Calculated properties

Crystal	Symmetry	Functional	Result
cubic SnZr3O8	P-43m, no. 215	DFT (r2SCAN)	maximum Pockels coefficient r_max 3.55 pm/V; largest EO figure of merit n³r 39.7 pm/V; maximum electro-optic figure of merit n³r/ε (ε along the field) 1.12 pm/V; refr. index 2.237
hexagonal ZrBaGe3O9	P-6c2, no. 188	DFT (r2SCAN)	maximum Pockels coefficient r_max 0.95 pm/V; largest EO figure of merit n³r 5.14 pm/V; maximum electro-optic figure of merit n³r/ε (ε along the field) 0.53 pm/V
In2SiTe	I-42d	r2SCAN and r2SCAN+rVV10	maximum Pockels coefficient r_max 6.30 pm/V; largest EO figure of merit n³r 257 pm/V; maximum electro-optic figure of merit n³r/ε (ε along the field) 17.1 pm/V
Ba2TiOF6	Cc	DFT (r2SCAN)	maximum Pockels coefficient r_max 24.1 pm/V; largest EO figure of merit n³r 130 pm/V; maximum electro-optic figure of merit n³r/ε (ε along the field) 10.0 pm/V
tetragonal TaIrO4	I4_1md, no. 109	DFT (r2SCAN)	maximum Pockels coefficient r_max 2.76 pm/V; largest EO figure of merit n³r 60.8 pm/V; maximum electro-optic figure of merit n³r/ε (ε along the field) 3.25 pm/V
MgZnTe2	Cm	r2SCAN and r2SCAN+rVV10	maximum Pockels coefficient r_max 2.79 pm/V; largest EO figure of merit n³r 44.3 pm/V; maximum electro-optic figure of merit n³r/ε (ε along the field) 4.94 pm/V
cubic ordered ZnSe0.875S0.125	F-43m, no. 216	DFT (r2SCAN)	maximum Pockels coefficient r_max 2.74 pm/V; largest EO figure of merit n³r 43.1 pm/V; maximum electro-optic figure of merit n³r/ε (ε along the field) 4.60 pm/V; refr. index 2.506
monoclinic V4SnO12	C2, no. 5	DFT (r2SCAN)	maximum Pockels coefficient r_max 3.74 pm/V; largest EO figure of merit n³r 28.9 pm/V; maximum electro-optic figure of merit n³r/ε (ε along the field) 3.28 pm/V